rhombohedral silver osmium bromide (AgOsBr6) (space group R-3) by r2SCAN+rVV10 => formation energy from the elements -0.27 eV per atom